DFT results

N out-diffusion at the stepped Ir(211) surface, the most weakly bound atom of an adsorbed layer of 9.6 N atoms/nm² (7 per cell), with the others left on the surface, from its most stable site 2.15 to 4.3 Å deep to that up to 2.15 Å deep by r2SCAN+rVV10 + harmonic transition-state theory on rescaled rev-vdW-DF2 geometries and vibrations (remark: not checked against measurements) → log₁₀(k/s⁻¹) at 200 °C -1.8, log₁₀(k/s⁻¹) at 300 °C 0.8, log₁₀(k/s⁻¹) at 400 °C 2.7
Zn2SiO4 (amorphous), reaction Si-O + H2 → Si-H + H-O of one molecule with one Si-O bond, at one 1.65 Å bond picked for a low product, with the attacked Si bonded to 4 O, and the leaving O to 1 Si and 2 Zn at angles of 91° and 111° to the bond by transition-state theory on r2SCAN+rVV10 (remark: not checked against measurements; a learned potential made the glass; other bonds change too; may be several orders of magnitude too high; the search is unsure in glasses with a metal; reducing the cations instead may be far more favourable; no tunnelling or back reaction) → lg k at 25 °C (rate constant k in s⁻¹, reactant molecule already beside the bond) -19.2, reaction rate per bond at 25 °C in equilibrium with a gas reservoir at 1 bar (log10 of the value in s⁻¹) -29.0
HfSiO4 (amorphous), reaction Hf-O + H2S → Hf-SH + H-O of one molecule with one Hf-O bond, at one 1.97 Å bond picked for a low product, with the attacked Hf bonded to 6 O, and the leaving O to 2 Hf at an angle of 107° to the bond by transition-state theory on r2SCAN+rVV10 (remark: not checked against measurements; a learned potential made the glass; other bonds change too; may be several orders of magnitude too high; the search is unsure in glasses with a metal; includes the molecule's move from another atom, where it may react more easily; the attacked bond doesn't fully break; no tunnelling or back reaction) → lg k at 25 °C (rate constant k in s⁻¹, reactant molecule already beside the bond) -1.5
Cl migration (inward) at IrSi(011) (Si termination), axes b < a < c, 1.3 Cl atoms/nm², from its most stable site on the surface to that up to 2.15 Å deep by BEEF-vdW + harmonic transition-state theory on rescaled rev-vdW-DF2 geometries and vibrations (remark: not checked against measurements; a whole plane shifted sideways, so it may depend on the slab's size; the saddle leads to a state with a displaced host atom) → log₁₀(k/s⁻¹) at 200 °C -64.2, log₁₀(k/s⁻¹) at 300 °C -50.9, log₁₀(k/s⁻¹) at 400 °C -41.6